Simulation summary

- AgAu5TaNbS8 in P-4m2, no. 115: AM05 excess enthalpy over a mechanical mixture of P-4m2 Ag6TaNbS8 and P-4m2 Au6TaNbS8 1.204 meV/atom